Computed values

EAM (force field) gives intermetallic Fe4Co5Ni [#65] a min. optical phonon freq. at Γ (imag. as negative) of -47.03 cm-1.
MACE-MPA-0 (machine-learned potential) predicts that intermetallic TaW2Co2 [#139] has a min. optical phonon freq. at Γ (imag. as negative) of 78.79 cm-1.
PET-OMAD-S (machine-learned potential) predicts that ordered Hf0.25Ti0.5Zr0.25Si [#47] has a min. optical phonon freq. at Γ (imag. as negative) of -26.37 cm-1.
r2SCAN gives zinc-blende AlP [#216] (+3.38% shear deformation between [110] and [001]) a min. optical phonon freq. at Γ (imag. as negative) of 433.9 cm-1.